Simulation summary

At the r²SCAN level, monoclinic AlIn₂Sr₂ (C2/m) shows a unscreened plasma energy of free electrons of 2.68 eV, a least unscreened plasma energy over polarisations of 1.64 eV, a lowest plasmon of 10.93 eV, a sunlight absorbed by an opaque piece of 45 %, a daylight through a 10 nm film of 21 % and a width of hyperbolic range of 0.00 eV. At the r²SCAN level, cubic Bi₃LaBa₄O₁₂ (Im3̄m) shows a unscreened plasma energy of free electrons of 1.78 eV, a lowest plasmon of 1.00 eV, a width of clear window above plasmon of 0.57 eV, a sunlight absorbed by an opaque piece of 79 %, a daylight through a 10 nm film of 75 % and a mean interband ε2 from 800 to 2500 nm of 1.4. According to r2SCAN+rVV10, orthorhombic InY₂Se (Cmcm) has a unscreened plasma energy of free electrons of 3.10 eV, a least unscreened plasma energy over polarisations of 2.58 eV, a lowest plasmon of 14.30 eV, a sunlight absorbed by an opaque piece of 51 %, a daylight through a 10 nm film of 43 % and a width of hyperbolic range of 0.00 eV. According to r²SCAN, orthorhombic GaPtSc₄O (Cmcm) has a unscreened plasma energy of free electrons of 2.35 eV, a least unscreened plasma energy over polarisations of 1.14 eV, a lowest plasmon of 13.23 eV, a sunlight absorbed by an opaque piece of 50 %, a daylight through a 10 nm film of 28 % and a width of hyperbolic range of 0.10 eV. According to r²SCAN, tetragonal Zn₃PtSc₄ (P4/mmm) has a unscreened plasma energy of free electrons of 4.49 eV, a least unscreened plasma energy over polarisations of 3.92 eV, a lowest plasmon of 13.00 eV, a plasmonic quality −ε1/ε2 at 633 nm of 0.13, a sunlight absorbed by an opaque piece of 46 % and a daylight through a 10 nm film of 35 %. According to r²SCAN, rhombohedral AlAg₆Mg₁₂ (R3̄) has a unscreened plasma energy of free electrons of 5.81 eV, a least unscreened plasma energy over polarisations of 5.68 eV, a lowest plasmon of 10.06 eV, a plasmonic quality −ε1/ε2 at 633 nm of 1.7, a sunlight absorbed by an opaque piece of 16 % and a daylight through a 10 nm film of 22 %. At the r²SCAN level, orthorhombic Sn₃In₃La₂ (Pmmm) shows a unscreened plasma energy of free electrons of 5.59 eV, a least unscreened plasma energy over polarisations of 5.38 eV, a lowest plasmon of 12.58 eV, a plasmonic quality −ε1/ε2 at 633 nm of 0.83, a sunlight absorbed by an opaque piece of 26 % and a daylight through a 10 nm film of 23 %. According to r2SCAN+rVV10, tetragonal Bi₂Ba₄N (I4/mmm) has a unscreened plasma energy of free electrons of 2.31 eV, a least unscreened plasma energy over polarisations of 0.73 eV, a lowest plasmon of 1.11 eV, a width of clear window above plasmon of 0.50 eV, a sunlight absorbed by an opaque piece of 68 % and a daylight through a 10 nm film of 46 %.